Calculated properties

- a-In–Ga–Zn–O with cation ratio In:Ga:Zn = 1:2:1, O atom (neighbours Ga at 1.82 Å (which has 4 O), Ga at 1.86 Å (4 O), Zn at 2.05 Å (4 O); 2.8 Å from the defect) at an O vacancy with one H 3.3 Å away (charge -1; as H on metal; the missing O was bonded to 2 Ga and 1 Zn; the metals nearest to the vacant site are In at 1.5 Å, Ga at 1.8 Å, Zn at 2.1 Å, In at 3.2 Å and Ga at 3.3 Å): HSE06 on r2SCAN geometries (remark: such values missed their lab check; a learned potential made the glass; metals trap two of the electrons, and in HSE06 such forms are almost never as stable as charge +1) ¹⁷O quadrupolar coupling constant C_Q 6.14 MHz, electric field gradient asymmetry parameter 0.21
- CH3C(O)CHC(CH2)O_ads → CH3CCHC(CH2)O_ads + O_ads on aluminum-terminated NiAl(100): harmonic transition-state theory on RPBE//rev-vdW-DF2 log10(k1/s⁻¹), forward step, T = 200 °C 8.9, log10(k1/s⁻¹), forward step, T = 300 °C 9.7, log10(k1/s⁻¹), forward step, T = 400 °C 10.2, log10 of the site-normalized backward rate constant in s⁻¹ at unit coverages, 300 °C 5.2
- diffusion of the pair of substitutional S and a vacancy on Si sites along the coincidence interface of C54 TiSi2(001) with bcc Ta(110), matched at 6:15 surface cells, rotated by 10.7°, Ta strained by 1.6% and 0.2%, with a the shortest axis and c the longest: RPBE (remark: the same calculation in r2SCAN missed its lab check; an idealized interface) diffusion barrier along [110] 2.55 eV, migration activation energy in-plane, at right angles to [110] 2.55 eV, lowest-direction migration energy relative to bulk 1.67 eV, migration barrier in the easiest direction minus the bulk's, plus the segregation energy -0.28 eV
- V2AlC (P63/mmc), Zn on V's site: RPBE on r2SCAN geometries (remark: not checked against measurements) solution energy of Zn relative to bulk Zn and bulk V 2.68 eV
- intermediate minimum on the potential energy surface for the gas-phase ligand exchange Pt(CH2CHCH2)2 + GeH4 → PtH(CH2CHCH2) + GeH3CH2CHCH2, singlet, whose only reacting bonds are the old Pt-C and the new Pt-H: PW6B95-D3(BJ)//ωB97X-D3(BJ) (remark: not checked against measurements) ΔH(298 K) relative to separated reactants -3.2 kJ/mol
- Sn substituting for Si at the (211) twin boundary in C11b WSi2, substituting for Si 2.5 Å from the boundary plane, one solute atom per 0.85 nm²: r2SCAN (remark: not checked against measurements) energy of the segregated solute minus that of the solute on a substitutional site in bulk WSi2 -0.32 eV
- MgO (Fm-3m), Co migration by the interstitial mechanism, path: the lowest for long-range travel, charge +1: HSE06 (remark: a rival form or path lies close; the supercell may bias an open shell's anisotropy; not checked against measurements) minimum ∂Em/∂ε_biax over orientations, (001) plane, tensile strain positive -227 meV/%, highest slope of migration energy vs. tensile biaxial strain in the (001) plane among hop orientations 101 meV/%, minimum strain derivative of the migration barrier over orientations, uniaxial stress along [110] (tensile strain positive) -147 meV/%, upper limit over orientations of the slope of hopping barrier versus tensile strain, uniaxial loading along [110] 72 meV/%
- SnO2 (amorphous), one H2 molecule, at one cell's lowest site, centred 2.42 Å from the nearest atom of the undisturbed glass, closest contact H to O 2.08 Å: PBE0-D3(BJ) on r2SCAN+rVV10 geometries (remark: not checked against measurements; a learned potential made the glass; for the intact gas, which may also react with the glass) gas insertion energy E_ins (w.r.t. the free gas, negative for binding) 0.09 eV
- splitting of surface-bound CH2CO into surface-bound CH2C and one oxygen adatom on the nickel/silicon-terminated (010) face of NiSi (b the shortest axis, c the longest): r2SCAN+rVV10//rev-vdW-DF2 (remark: the same calculation in rev-vdW-DF2 missed its lab check) activation energy (Ea) relative to the adsorbed reactant state 1.64 eV, apparent activation barrier, referenced to the gas-phase reactant -1.31 eV
- bare Al(100) surface, recoil ejection of Al from the surface, kick along the outward normal to the Al atom, which has 12 Al-Al bonds to the surface and lies 2.03 Å below the highest atom, 1.27 nm² cell at 0 K: PBEsol on r2SCAN geometries (remark: the same calculation in r2SCAN missed its lab check on differences between elements' cohesive energies; not converged with the k-mesh) ΔE for removal of neutral Al to infinity (all atoms frozen) 5.00 eV
- zinc-blende GaP (F-43m), Te on P's site next to interstitial H, charge +1, spin 1/2, about Cs symmetry: DD-PBE0 on HSE06 geometries (remark: this charge is never the stable one) spin population summed over all Ga atoms 0.46 electrons, spin population summed over all H atoms 0.19 electrons, spin population summed over all P atoms 0.34 electrons, spin population summed over all Te atoms 0.01 electrons
- first transition state in the aqueous cleavage of the Ti-N bond of Ti(OH)3-NHTi(OH)3 (a cluster model of the oxidised surface of a nitride of Ti) by oxalic acid, 3 further explicit waters, etchant at 1 mol/L, a path on which the metal first binds the new group; at this point: Ti-O forms: ωB97M-V/SMD//B3LYP-D4 Wiberg index of the scissile Ti–N bond to the leaving group 0.46, IAO net charge q(Ti) of the central atom 1.39 e, leaving N atom charge (IAO) -0.91 e, Ti-O Wiberg bond order (forming bond) 0.05
- Hf0.5Zr0.5O2 (polar orthorhombic, No. 29) doped with Sc and P on 3.12% and 3.12% of the cation sites respectively, stress-free, one quasi-random Hf15Zr15ScPO64 cell, uniform polarization reversal with the polar and spacer layers swapping roles: r2SCAN+rVV10 cell volume per cation at the saddle point 35.71 Å^3, calculated energy band gap (at the transition state) 4.73 eV
- a-In–Ga–Zn–O with cation ratio In:Ga:Zn = 1:4:1, H atom (neighbours Ga at 1.57 Å (which has 3 O); nearest O at 2.63 and 2.69 Å) at an O vacancy holding two H (charge +2; as one H on metal and a hydroxyl; the missing O was bonded to 2 Ga and 1 Zn; nearest metals Ga at 1.9 Å, Ga at 2.2 Å, Zn at 2.6 Å, Ga at 3.0 Å and Ga at 3.6 Å): HSE06 on r2SCAN geometries (remark: such values missed their lab check, which had only other elements; a learned potential made the glass) NQCC C_Q for ²H 0.075 MHz, electric field gradient asymmetry parameter 0.17
- reactant complex (RC) for the ligand-exchange reaction TaH(CH3O)4 + BH3 → TaH2(CH3O)3 + BH2OCH3 in the gas phase, singlet: ωB97X-D3(BJ) entropy change from the isolated reactants at 298 K and 1 bar -161.9 J/(mol K), Ta–B bond length (additional bond between the reactants) 2.50 Å, Mayer bond order for the additional inter-reactant Ta-B bond 0.40, H–B bond length (additional bond between the reactants) 1.27 Å, Mayer bond order for the additional inter-reactant H-B bond 0.64, sum of Hirshfeld charges on the atoms of the first reactant 0.29 e
- O at an interstitial site near the interface between the WS2 monolayer and its amorphous HfO2 overlayer, 0.1 Å into the monolayer WS2 from interface 1, bonded to 1 S at charge 0, bonded to 1 H + 1 Hf at charge -2: r2SCAN+rVV10 (remark: one site in one model; the defect moves or rebonds away from this site; the same calculation in HSE06 missed its lab check) U_eff (q = -1) -1.70 eV
- the reaction SiI3* → SiI2* + I* on Si-terminated Mo5Si3(110): harmonic transition-state theory on rev-vdW-DF2 (remark: this method missed its lab check on barriers; the barrier may be too low, as DFT didn't follow the whole path; the saddle is mainly another motion than the bond's breaking) log10(k1/s⁻¹), forward step, T = 200 °C 12.3, log10(k1/s⁻¹), forward step, T = 300 °C 12.4, log10(k1/s⁻¹), forward step, T = 400 °C 12.4, log10 of the site-normalized backward rate constant in s⁻¹ at unit coverages, 300 °C 4.6
- amorphous Ta2O5 with 4.7 OH per nm², reaction O-Zr(C5H5)(NMe2)2* + H2O → O-Zr(C5H5)(NMe2)(OH)* + HNMe2 (co-reactant's ligand exchange; following O-H* + ZrCp(NMe2)3 → O-Zr(C5H5)(NMe2)2* + HNMe2; the grafted Zr is bonded to one O of the surface; one surface proton has also moved), 1.27 nm² cell: rev-vdW-DF2//r2SCAN+rVV10 (remark: r2SCAN+rVV10 missed its lab check on barriers; a barrierless path may exist; a lower path may exist; one patch of a glass that a learned potential made; the starting surface has a lower form) reaction barrier starting from an intermediate, E_act 0.65 eV, transition-state energy relative to the separated reactants -0.39 eV
- Ge, substitutional tellurium (Te_Ge), neutral: HSE06 (partly with r2SCAN force constants) + T-matrix and Boltzmann transport (remark: the same calculation in r2SCAN missed its lab check; from a small supercell, whose images affect the defect strongly; the force constants are rough) defect concentration at which κ_latt(300 K) is 10% below its defect-free value 1e+19 cm^-3, defect concentration at which κ_latt(300 K) is 50% below its defect-free value 1.7e+20 cm^-3
- Al0.67Sc0.33N:Zn,Si (8.33 and 8.33 cat%, respectively), layered hexagonal structure with the layers fixed flat, stress-free, one quasi-random Al24Sc16Si4Zn4N48 cell: LDA (remark: not checked against measurements) E − Ewz 70.8 meV per formula unit
- pristine Ir(111), ordered monolayer of the amine C8H19N (R-NH2 → RNH2*, R = octyl), 5.24 molecules per nm², 1 per cell: r2SCAN+rVV10 on rev-vdW-DF2 geometries (remark: not checked against measurements) work function of the surface without the monolayer 5.64 eV
- AsGa, vacancy-tellurium pair (V_Ga–Te_As), net spin 1 μB at charge -1 and 0 μB at charge -2: DD-r2SCAN (remark: such values missed their lab check) Eem^vert (e⁻ capture, initial q = -1) 0.56 eV, vertical hole photoionization energy of the defect in charge state -1 0.79 eV
- the reaction 1/2 [Cu(iPr-amd)]2(g) + 7/6 AlCl3(g) → Cu(s) + 7/6 AlCl(g) + CH3CH(CH3)NCHCH3(g) + 2/3 CH2CCH2(g) + HCN(g) + 7/3 HCl(g), iPr-amd: N,N'-diisopropylacetamidinate: RPBE//rev-vdW-DF2 (remark: this method missed its lab check, putting depositions too far uphill) E_elec(products) − E_elec(reactants) 6.33 eV, Gibbs free energy of reaction at 200 °C and 1 bar partial pressure of each gas 2.39 eV, Gibbs free energy of reaction at 300 °C and 1 bar partial pressure of each gas 1.68 eV, Gibbs free energy of reaction at 400 °C and 1 bar partial pressure of each gas 0.96 eV
- B-Nb2O5, substitutional copper on the niobium site (Cu_Nb): HSE06 (remark: a further charge may be stable; this method missed its lab check) highest stable defect charge state 3 e
- polar orthorhombic ZrO2 (space group 29) with cation-site La at 12.5% and compensating O vacancies on 3.12% of the O sublattice, clamped to the polar phase's (001) plane at +2% biaxial strain, in its own lowest orientation, one quasi-random Zr28La4O62 cell: r2SCAN+rVV10 (remark: the best-oriented polar phase is strongly distorted) cell volume divided by the number of cation sites 35.90 Å^3, mean biaxial stress (tension positive) 4.2 GPa
- an O vacancy near the interface of HfO2/SiO2 on Si(110), 1.2 Å into the amorphous SiO2 from interface 1, the upper (110) face of Si against SiO2, at a site bonded to 2 Si: HSE06 (remark: one site in one model; one charge is only metastable; the defect moves or rebonds away from this site; this method missed its lab check) ε(0/-1) − E_VBM, Si 1.60 eV, distance of the (0/-1) trap level below EC of Si -0.48 eV, 0/-1 trap level above the valence band edge of amorphous SiO2 5.18 eV, energy from the 0/-1 transition level up to the amorphous SiO2 CBM 2.29 eV, 0/-1 trap level above the valence band edge of amorphous HfO2 4.46 eV, energy from the 0/-1 transition level up to the amorphous HfO2 CBM 1.10 eV
- polar Pca2₁ phase of ZrO2 with 6.25 cat.% Sn, (001) film at +2% biaxial strain, one quasi-random Zr30Sn2O64 cell: LDA (remark: not checked against measurements) orientationally averaged static dielectric constant, clamped cell 26.6, low-frequency dielectric constant along the growth direction at constant strain 28.2, mean electronic dielectric constant 5.47, static dielectric constant along the long a axis at fixed strain 21.7, strain-clamped static dielectric constant εbb 29.8, εc at fixed strain (static, polar axis) 28.2
- amorphous In-Ga-Zn oxide (In:Ga:Zn = 2:1:3), O atom (bonded to 3 In and 1 Zn; 3.81 Å from the defect) at an O vacancy holding one H (charge +1; as H on metal; the missing O was bonded to 2 In and 2 Zn; nearest metals Zn at 2.0 Å, In at 2.1 Å, In at 2.4 Å, Zn at 2.5 Å and Zn at 3.5 Å): HSE06 on r2SCAN geometries (remark: such values missed their lab check; a learned potential made the glass) ¹⁷O quadrupolar coupling constant C_Q 2.32 MHz
- WS2 in the monolayer limit, one impact of a neutral 5 eV Cl atom, incident along the normal, on a line that passes 0.49 Å from S at the top and 1.42 Å from W 1.6 Å below the top, slab at 0 K: r2SCAN molecular dynamics (remark: one trajectory, not a mean) kinetic energy of the remaining atoms at the end of the simulation (420 fs) 2.18 eV, ΔE_pot(t_end = 420 fs) 1.26 eV, energy extracted by the damping forces emulating the rest of the solid over the whole 420 fs run 0.29 eV
- polar Pca2₁ phase of HfO2 with 6.25 cat.% Ce, (001) film at +3% biaxial strain, one quasi-random Hf30Ce2O64 cell, uniform polarization reversal with the polar and spacer layers swapping roles: r2SCAN+rVV10 anion switching displacement relative to the cations (mean) 0.479 Å, average effective charge carried by an anion during switching -1.80 e
- Ru(tmm)(CO) adsorbed on Al/Ru-terminated RuAl(110), tmm: trimethylenemethane: rev-vdW-DF2 C–H bond length in the adsorbate 1.15 Å, C–O bond length in the adsorbate 1.19 Å
- amorphous In2O3, In atom (bonded to 6 O; 3.95 Å from the defect) at interstitial H (charge -1; as a hydroxyl; nearest metals In at 2.6 Å, In at 2.7 Å, In at 2.7 Å, In at 2.8 Å and In at 2.9 Å): LAK on r2SCAN geometries (remark: such values missed their lab check, which had only other elements; a learned potential made the glass; it may ionize in a larger cell; metals trap two of the electrons, and in HSE06 such forms are almost never as stable as charge +1; includes a lasting rearrangement of the glass) indium-115 quadrupolar coupling C_Q -125 MHz